DFT results

Formula  Space group  Method  ΔE (vs. C2221 phase) [meV/atom]
hexagonal silica (SiO2)  #180  DFT-PBEsol  6.48